Calculated properties

With PET-OMat-S (machine-learned potential), we obtain for Ag2ZnGe [F-43m] a volume per atom of 18 Å3/atom.

Calculations on YScIn2N4 [P4mm] with DFT (LDA) yield a hole conductivity effective mass (directional harmonic mean) of 0.752 m_0.

With DFT-PBEsol, we obtain for WCo2Ag [P4/mmm] a ΔEf of 0.4 eV atom⁻¹.

With DFT-PBEsol, we obtain for AlNbC2 [R-3m] a cell parameter a of 3.104 Å, a cell parameter along the c axis of 14.86 Å, a mass per unit volume of 5.779 g cm⁻³ and an average nearest-neighbor distance of 2.172 Å.